DFT results

monoclinic VZnCd2Ga3 (space group #12)
functional: GGA-PBEsol
E_f: -0.02 eV atom⁻¹

InSbTe3 (space group Cm)
functional: r2SCAN+D3(BJ)-ATM
average volume per atom: 32.5 Å³ per atom

ordered ZrZnGa0.5Al0.5, (11-20) film, ca. 8 Å thick, outermost aluminum exchanged for indium
functional: r²SCAN
average DOS within approximately ±0.2 eV of the Fermi level: 0.553 states/eV per atom

cubic PtN2 (space group #205), rhodium atom occupying a platinum lattice site, 1/16 substitution
functional: r2SCAN+rVV10
remark: doubtful
energy of substitution: -0.11 eV

CoNiAl6 (space group R3m), neutral Al vacancy (site 1 of 6), 32-atom cell, from the pure elements
functional: GGA-PBEsol
defect formation energy: 0.76 eV

YBr3, sheet
functional: r²SCAN
VBM depth below vacuum: 7.93 eV

monoclinic LaBrI2 (space group #11), neutral interstitial lithium, 32-atom simulation cell, with respect to the elemental phases
functional: HSE
remark: doubtful: it includes the strain energy of another functional's geometry
defect formation energy: 0.29 eV

cubic Ca4Cu (space group #221), lithium atom occupying a copper lattice site, 1/8 substitution
functional: optB88-vdW
energy of substitution: 1.16 eV

monoclinic Ga4Al3N7 (space group #8), neutral aluminum on the gallium site (site 4 of 4), 28-atom simulation cell, with respect to the elemental phases
functional: PET-OMat-S (machine-learned potential)
defect formation energy: -1.85 eV

FrLiHgSe2 (space group I-4m2)
functional: r²SCAN
average volume per atom: 29.6 Å³ per atom

monoclinic Y2Au2Zn2Hg (space group #12)
functional: r²SCAN
average volume per atom: 20.4 Å³ per atom

Ca3InN3 (space group Cmcm), (001) surface, 5.0 Å film
functional: HSE
VBM depth below vacuum: 3.99 eV